Computed values

We ran PET-OMat-S (machine-learned potential) on PdNiTe2Se2 (P2) (2 + 2 superlattice) and found that its VRH shear modulus G is 22.11 GPa and its Hill Young's modulus E_H is 57.85 GPa.
We ran PET-OMat-S (machine-learned potential) on MoNiCuIr (Pmmm) and found that its VRH shear modulus G is 72.52 GPa, its Hill Young's modulus E_H is 197.7 GPa, its highest zone-center phonon frequency of the computed cell is 228.3 cm⁻¹, its ν_H is 0.363, its v_L (polycrystal) is 5.114 km/s and its transverse wave speed c_T in a polycrystalline solid is 2.372 km/s.
We ran PET-OMat-S+D3(BJ) (machine-learned potential) on Ga4AsPSb2 (P-4m2) (1 + 1 superlattice) and found that its VRH shear modulus G is 35.09 GPa, its Hill Young's modulus E_H is 88.00 GPa, its C11 is 115.6 GPa, its C12 is 22.06 GPa, its C13 is 42.47 GPa and its C33 is 91.39 GPa.
We ran SevenNet-0 (machine-learned potential) on MgZnCd2O4 (P4/mmm) (1 + 1 superlattice) and found that its VRH shear modulus G is 49.30 GPa, its Hill Young's modulus E_H is 133.5 GPa, its C11 is 203.6 GPa, its C12 is 127.2 GPa, its C13 is 125.7 GPa and its C33 is 205.9 GPa.
We ran PET-OMat-S (machine-learned potential) on CoNiCu2 (P4mm) and found that its VRH shear modulus G is 69.57 GPa, its Hill Young's modulus E_H is 183.2 GPa, its C11 is 289.1 GPa, its C12 is 74.89 GPa, its C13 is 138.3 GPa and its C33 is 215.5 GPa.
We ran PET-MAD-S 1.6 (machine-learned potential) on ScTaAlAs (Pm) and found that its VRH shear modulus G is 62.55 GPa, its Hill Young's modulus E_H is 159.9 GPa and its highest zone-center phonon frequency of the computed cell is 386.8 cm⁻¹.
When Cd4S2TeSe (Pm) (1 + 1 superlattice) is calculated with Stillinger-Weber (force field), the VRH shear modulus G is 31.18 GPa, the Hill Young's modulus E_H is 78.38 GPa, the ν_H is 0.257, the v_L (polycrystal) is 4.198 km/s, the transverse wave speed c_T in a polycrystalline solid is 2.401 km/s and the Debye temperature Θ_D from the average sound velocity is 262.7 K.
We ran PET-MAD-S 1.6+D3(BJ) (machine-learned potential) on MgCdZn2S3Te (Pmm2) (1 + 1 superlattice) and found that its VRH shear modulus G is 23.01 GPa, its Hill Young's modulus E_H is 61.38 GPa and its highest zone-center phonon frequency of the computed cell is 365.8 cm⁻¹.